At the r2SCAN+rVV10 level, AgBr5 (P21/m) shows a mean Bader charge (Ag) of 0.53 e and a mean Bader charge (Br) of -0.11 e.

At the r²SCAN level, CuPt3Fe2 (P4/mmm) shows a mean Bader charge (Fe) of 0.81 e, a mean Bader charge (Pt) of -0.66 e and a mean Bader charge (Cu) of 0.36 e.

According to r²SCAN, NiGaIO6 (P-31c) has a mean Bader charge (Ni) of 1.42 e, a mean Bader charge (Ga) of 2.02 e, a mean Bader charge (I) of 3.62 e and a mean Bader charge (O) of -1.18 e.

According to r2SCAN+U, CsFeP2O7 (P21/c) has a mean Bader charge (Cs) of 0.91 e, a mean Bader charge (Fe) of 2.09 e, a mean Bader charge (P) of 3.88 e and a mean Bader charge (O) of -1.54 e.